{"formula": "trigonal In3PAs2", "sg": "P3m1, trigonal", "xc": "PET-MAD-S 1.6 (machine-learned potential)", "bulk modulus [GPa]": 59}
{"formula": "Al2PAs", "sg": "P-4m2", "xc": "DFT (LDA)", "shear modulus (Hill average) [GPa]": 45.98, "Young's modulus (Hill average) [GPa]": 116.1, "elastic constant C11 [GPa]": 152.2, "elastic constant C12 [GPa]": 32.20, "elastic constant C13 [GPa]": 60.47}
{"formula": "trigonal Nb3VSe8", "sg": "P3m1, trigonal", "xc": "PBE+D3(BJ)", "formation energy [eV per atom]": -0.8}
{"formula": "HfMo2ReS8", "sg": "P3m1", "case": "-4.5% uniaxial strain along [0001]", "xc": "DFT (LDA)", "net magnetic moment [μB per atom]": 0.0}
{"formula": "Co2GeSi", "sg": "P4/mmm", "xc": "WC", "net magnetic moment [μB per atom]": 0.2}
{"formula": "GeSi11C2", "sg": "R3m", "xc": "TPSS", "density of states within about 0.4 eV of the Fermi level [states/eV per atom]": 0.105}
{"formula": "trigonal Mg3P2", "sg": "P-3m1, trigonal", "xc": "DFT-PBEsol", "static dielectric constant": 21}
{"formula": "orthorhombic Gd6Pt2Ga", "sg": "Immm, orthorhombic", "xc": "PBE+U", "largest spin moment on one atom [μB]": 7.020}
{"formula": "C14 Laves phase NbFe2", "case": "spin-restricted", "xc": "DFT-r2SCAN", "volume [Å³ per atom]": 12}
{"formula": "hexagonal BaTiTe3", "sg": "P6_3/mmc, hexagonal", "xc": "WC", "remark": "without LO-TO splitting", "highest zone-center phonon frequency [cm⁻¹]": 268}
{"formula": "orthorhombic TiSi2O6", "sg": "C222, orthorhombic", "case": "P2-ordered, unlike-pair fraction 33%", "xc": "DFT-PBE", "remark": "doubtful: it includes the strain energy of another functional's geometry", "formation energy [eV per atom]": -2.8}
{"formula": "monoclinic Hf2TiGeO8", "sg": "Cm, monoclinic", "case": "-0.5% (001) biaxial strain", "xc": "optB88-vdW", "computed smallest direct gap [eV]": 3.072}
{"formula": "orthorhombic CoPtPdMn", "sg": "Pmmm, orthorhombic", "xc": "LDA (VWN)", "remark": "not the ground state", "net magnetic moment [μB per atom]": 1.4}
{"formula": "rhombohedral Sc2In2AlN5", "sg": "R3m, rhombohedral", "case": "[0001] axis strained uniaxially by -1.5%", "xc": "DFT-PBEsol", "mean transverse strain [%]": 0.307}
{"formula": "GeHg2SnO5", "sg": "P3m1", "case": "at 1.5 GPa", "xc": "PBE+D3(BJ)", "density of states within about 0.2 eV of the Fermi level [states/eV per atom]": 0.192}
{"formula": "tetragonal SnO2", "sg": "P4_2/nmc, tetragonal", "xc": "DFT-PBE", "computed band gap [eV]": 0.7, "experiment": "SnO2 (P42/mnm): band gap 3.6 eV (bulk)"}
{"formula": "Ba2Sn3", "sg": "Immm", "xc": "DFT-PBEsol", "volume [Å³ per atom]": 35}
{"formula": "hexagonal Ge3Si3N8", "sg": "P-6, hexagonal", "case": "ε_biax = +1.5% in the (0001) plane, all other strains zero", "xc": "DFT-PBEsol", "computed band gap [eV]": 2.6}
{"formula": "orthorhombic NaScZr2O6", "sg": "Amm2, orthorhombic", "xc": "DFT-PBE", "formation energy [eV per atom]": -3.0}
{"formula": "tetragonal La2MnCoSi2", "sg": "P-4m2, tetragonal", "case": "[110] axis strained by +3.6%, remaining dimensions unchanged", "xc": "DFT-PBEsol", "mean distance to the nearest neighbour [Å]": 2.565, "shortest distance from Si to its first shell of neighbours [Å]": 2.348, "longest distance from Si to its first shell of neighbours [Å]": 2.348}
{"formula": "WCu", "sg": "P4/mmm", "case": "-2% biaxial strain in the (001) plane", "xc": "PET-OMAD-S (machine-learned potential)", "lowest optical phonon at the zone centre (negative if imaginary) [cm⁻¹]": 141.4}
{"formula": "orthorhombic InGaPSb", "sg": "Ima2, orthorhombic", "xc": "DFT-HSE06", "remark": "doubtful: it includes the strain energy of another functional's geometry", "energy relative to the Pmm2 order [meV/atom]": 3.399}
{"formula": "orthorhombic SnSiO4", "sg": "Cmmm, orthorhombic", "case": "[001] axis strained by +1%, remaining dimensions unchanged", "xc": "GW (G0W0 from PBE)", "computed smallest direct gap [eV]": 3.512}
{"formula": "Chevrel-phase LiMo6Se8", "xc": "PET-MAD-S 1.6 (machine-learned potential)", "volume [Å³ per atom]": 21}
{"formula": "cubic AsTe", "sg": "Fm-3m, cubic", "case": "+0.5% (001) biaxial strain", "xc": "DFT (LDA)", "volume [Å³ per atom]": 25}
{"formula": "cubic BaB6", "sg": "Pm-3m, cubic", "case": "+1.5% (111) biaxial strain", "xc": "AM05", "computed band gap [eV]": 0.0}
{"formula": "B2 LiMg", "xc": "DFT (LDA)", "elastic constant C44 [GPa]": 31.15, "Poisson's ratio (Hill average)": 0.235, "longitudinal speed of sound in a polycrystal [km/s]": 6.227, "transverse speed of sound in a polycrystal [km/s]": 3.663, "elastic Debye temperature [K]": 454.0}
{"formula": "orthorhombic WNbMo2", "sg": "Imm2, orthorhombic", "case": "in the TiNbMo2 lattice", "xc": "DFT-PBEsol", "density of states within about 0.2 eV of the Fermi level [states/eV per atom]": 0.466, "mean Fermi velocity [10⁵ m/s]": 7.564, "Drude plasma energy (mean over directions) [eV]": 7.478, "resistivity times mean free path, ρλ (mean over directions) [10⁻¹⁶ Ω m²]": 7.947}
{"formula": "monoclinic ZrPtS4", "sg": "P2/m, monoclinic", "case": "[001] axis strained by +3%, remaining dimensions unchanged", "xc": "PBE+D3(BJ)", "energy relative to the unstrained cell [meV/atom]": 5.107, "uniaxial stress, positive in tension [GPa]": 2.684}
{"formula": "ScAlN2", "sg": "P-3m1", "case": "+3.6% shear strain between [1-100] and [0001]", "xc": "DFT-PBEsol", "energy relative to the unstrained cell [meV/atom]": 6.455, "shear stress [GPa]": 5.880}
{"formula": "trigonal Be2Cd2HgSe5", "sg": "P3m1, trigonal", "xc": "PET-MAD-S 1.6 (machine-learned potential)", "shear modulus (Hill average) [GPa]": 19.28, "Young's modulus (Hill average) [GPa]": 51.57, "elastic constant C11 [GPa]": 69.95, "elastic constant C12 [GPa]": 37.41, "elastic constant C13 [GPa]": 37.09, "elastic constant C33 [GPa]": 127.3}
{"formula": "Sr2TiSnO6", "sg": "P4/mmm", "xc": "DFT-HSE06", "computed band gap [eV]": 4.2}